Simulation summary

Ca2PtAl4Ge2 (I4/mmm) by r2SCAN meta-GGA → electric field gradient (EFG) V_zz at platinum nuclei 9.65 ×10²¹ V/m², EFG asymmetry parameter η at the Pt site 0.00
Sc3Ni2Ir (P-3m1) by r2SCAN meta-GGA → electric field gradient (EFG) V_zz at iridium nuclei -1.02 ×10²¹ V/m², EFG asymmetry parameter η at the Ir site 0.00, modulus of the iridium nuclear quadrupole coupling e²Qq/h 20.1 MHz, highest ν_NQR(Ir) 10.0 MHz